Ti₂Au₂C (R3̄m, #166), (101̄1) surface plane, 10.5 Å slab
functional: AM05
work function φ: 3.44 eV

SrPd₄Si₄, (100) film, around 8 Å in thickness, indices relative to the ordered structure's axes, outermost Pd exchanged for Cu
functional: HSE
work function φ: 4.21 eV

Y₄CTe₂ (C2/m, #12), (110) surface plane, 10.9 Å slab
functional: GGA-PBEsol
work function φ: 2.61 eV

CaGa₃Al (I4mm, #107), (100) surface plane, 13.0 Å slab
functional: OFR2
work function φ: 3.88 eV

ordered In₀.₂₅Ga₀.₇₅, (100) film, approximately 8 Å in thickness, {110}-oriented in the parent tetragonal frame, palladium in place of the outermost gallium
functional: HISS
work function φ: 4.00 eV

AuAg₄In (C2/m, #12), (100) surface plane, 8.7 Å slab
functional: r²SCAN
remark: doubtful: the k-mesh, or the interpolation on it, may be too coarse
work function φ: 4.23 eV

Mg₂RhSi (P6₃/mmc, #194), (101̄0) surface plane, 3.6 Å slab
functional: HISS
work function φ: 2.79 eV

Sn₆SSe₅ (C2/m, #12), (010) surface plane, 18.9 Å slab
functional: SCAN+rVV10
work function φ: 4.21 eV

Po (Pm3̄m, #221), (311) surface plane, 8.0 Å slab
functional: GGA-PBEsol
work function φ: 4.26 eV

ZrAu2Al (Fm-3m), (110) surface, 9.3 Å film
functional: WC
work function φ: 4.57 eV

SrAl₂ (P6/mmm, #191), (112̄0) surface plane, 13.9 Å slab
functional: r²SCAN
work function φ: 3.81 eV

NbMoGe4 (C2/m), (110) surface, 9.3 Å film
functional: SCAN+rVV10
work function φ: 4.91 eV

BaCoO₂ (P3₁21, #152), (101̄0) surface plane, 16.4 Å slab
functional: GAM
work function φ: 2.64 eV

Ca2Pd2Au3 (C2/m), (100) surface, 13.4 Å film
functional: HSE
work function φ: 3.33 eV

Ba₂YS₃, (10-10) film, around 14 Å in thickness, indices relative to the ordered structure's axes, outermost Ba exchanged for Pb
functional: HSE12s+SOC
work function φ: 4.03 eV

Zr₂RuZn (P4/mmm, #123), (110) surface plane, 6.9 Å slab
functional: GGA-PBEsol
work function φ: 4.07 eV

MnFe₂Ga (Immm, #71), (010) surface plane, 10.0 Å slab
functional: HSE
work function φ: 4.20 eV

Sr2PdAg (Fm-3m), (110) surface, 13.2 Å film
functional: GGA-PBEsol
work function φ: 2.54 eV

YFe4Sn6, (001) film, about 9 Å thick (on the ordered crystal's own axes)
functional: GGA-PBEsol
work function φ: 4.55 eV

Sc₆O₅ (C2/m, #12), (010) surface plane, 14.1 Å slab
functional: GGA-PBEsol
work function φ: 2.86 eV

CaIrGa₃ (I4mm, #107), (100) surface plane, 4.2 Å slab
functional: GGA-PBEsol
work function φ: 3.41 eV

NbTe4 (P4/mcc), (100) surface, 6.5 Å film
functional: BEEF-vdW
work function φ: 4.75 eV

AgAl₇ (R3̄m, #166), (112̄0) surface plane, 7.2 Å slab
functional: DFT-LDA
work function φ: 4.13 eV

CoSn₂ (I4/mcm, #140), (101) surface plane, 10.2 Å slab
functional: GGA-PBEsol
work function φ: 4.38 eV

AlB₂ (P6/mmm, #191), (112̄0) surface plane, 9.0 Å slab
functional: r2SCAN+D3(BJ)
work function φ: 4.87 eV

MoRu₃Si₂ (P4/mmm, #123), (101) surface plane, 11.0 Å slab
functional: HSE
work function φ: 4.33 eV

Ti₃Ga (Pmmn, #59), (001) surface plane, 10.2 Å slab
functional: GGA-PBEsol
work function φ: 3.98 eV

ordered WS₁.₅Te₀.₅ (Cm, #8), sheet, 3-layer
functional: HISS
remark: doubtful
work function φ: 6.35 eV

AgCuZn₂ (I4̄m2, #119), (100) surface plane, 3.7 Å slab
functional: r²SCAN
work function φ: 4.23 eV

Y₄C₂Te (R3̄m, #166), (112̄0) surface plane, 9.2 Å slab
functional: HSE
work function φ: 3.14 eV

YIrSi₃ (I4mm, #107), (100) surface plane, 6.2 Å slab
functional: DFT-LDA
work function φ: 4.44 eV

HfTiCu (P4/nmm), (100) surface, 7.6 Å film
functional: r2SCAN+D3(BJ)-ATM
work function φ: 3.48 eV